Calculations on SrUTi2O6 [Pmn21] (compare: mixture) with PBEsol against the same mixture yield a PBEsol energy relative to the mixture of competing phases of 101 meV per atom.